[PBEsol] Co (Fm-3m, no. 225), surface step with line direction [011] on the (100) plane, unreconstructed, one layer high, from the vicinal (11 -1 1) surface with terraces 13.5 Å wide (remark: such dipoles came out smaller than the few measured ones): step-induced dipole moment μ per edge repeat (μ > 0 lowers the work function) = 0.096 D